DFT results

## Hf₂TaNbC₄ (space group Imma), Imma-ordered, unlike-pair fraction 46%
DFT (PBE) results
density: 11.91 g/cm³
mean distance to the nearest neighbour: 2.264 Å
lattice constant a: 6.444 Å
lattice constant b: 6.445 Å
lattice constant c: 9.114 Å

## CoNiSn₈ (space group C222)
DFT (PBEsol) results
density: 8.146 g/cm³
mean distance to the nearest neighbour: 2.666 Å
lattice constant a: 6.223 Å
lattice constant b: 11.35 Å
lattice constant c: 6.160 Å
mean distance from the Ni site to its 8 nearest neighbours: 2.693 Å

## RuCoNiGe6 (space group P3m1)
DFT (PBEsol) results
density: 7.836 g/cm³
mean distance to the nearest neighbour: 2.431 Å
lattice constant a: 4.004 Å
lattice constant c: 9.987 Å
mean distance from the Ge site to its first shell of neighbours: 2.662 Å

## ThRu₂Si₂ (space group I4/mmm)
DFT (r2SCAN) results
density: 9.436 g/cm³
mean distance to the nearest neighbour: 2.556 Å
lattice constant a: 4.210 Å
lattice constant c: 9.739 Å
mean distance from the Si site to its 5 nearest neighbours: 2.433 Å